Simulation summary

1. In2GaSbSe3 in P3m1: r2SCAN+rVV10 net spin moment 0.00 μ_B/atom
2. SrMgSbAs in Imm2: r2SCAN+rVV10 net spin moment 0.00 μ_B/atom
3. K3InP2 in Ibam: r2SCAN+rVV10 net spin moment 0.00 μ_B/atom
4. CsHfF5 in Cmm2: r²SCAN net spin moment 0.00 μ_B/atom
5. TlAlF4 in I4/mcm: HSE06 net spin moment 0.00 μ_B/atom
6. RbAc2CuTeSe3 in Cc: r²SCAN net spin moment 0.00 μ_B/atom
7. Pt2GaAl3 in Pn-3m: r2SCAN+rVV10 net spin moment 0.00 μ_B/atom
8. CaLuNi in Cmcm: r²SCAN net spin moment 0.00 μ_B/atom
9. ThRu2Sn2 in I4/mmm: r²SCAN net spin moment 0.00 μ_B/atom
10. Ba2TiSnO6 in Fm-3m: r2SCANh net spin moment 0.00 μ_B/atom
11. Pd2Pb3 in P63/mmc: r²SCAN net spin moment 0.00 μ_B/atom
12. NaInAl2Te4 in I422: r2SCAN+rVV10 net spin moment 0.00 μ_B/atom